Computed values

3R beta-copper thiocyanate by GW (G0W0@r²SCAN) → renormalisation factor Z at the valence-band maximum 0.72, Z_CBM 0.81
RhVNb₆ (Pm-3) by r2SCAN → μ_0M_s 0.15 T, degree of spin polarisation at the Fermi energy -12 %
LaPdP (P-6m2) by r2SCAN → distance between the nearest palladium and phosphorus atoms 2.46 Å, distance between the nearest lanthanum and phosphorus atoms 3.18 Å
Sc2Rh3Al (Cmmm) by r2SCAN → free-carrier plasma energy without interband screening 2.36 eV, unscreened plasma energy (minimum over polarisation directions) 2.31 eV, lowest plasmon energy ħω_pl 14.08 eV, −ε′/ε″ (633 nm) 0.18, solar absorptance of an opaque sample 44 %, luminous transmittance T_lum for a 10 nm thin film 34 %
Zn₁₅Ag₄Pd (P4/mmm) by r2SCAN → lightness (L*) 90, CIE a* 1, CIELAB b* 1, chroma in the CIE L*a*b* colour space 2
Zn₁₁RhSr (C2/m) by r2SCAN → V_zz(Sr) -4.81 ×10²¹ V/m², EFG asymmetry parameter η at the Sr site 0.74, abs(C_Q) for Sr 35.5 MHz, highest nuclear quadrupole resonance frequency of strontium 5.65 MHz
C₂₄H₂₄Cl₂N₈O₄Pt (P-1) by r²SCAN+rVV10 → calculated SOC-corrected minimum direct gap 2.63 eV
LaAgOS (P4/nmm) by r2SCAN → m_e* (∥ ab) 0.38 mₑ, conduction-band effective mass along c 0.49 mₑ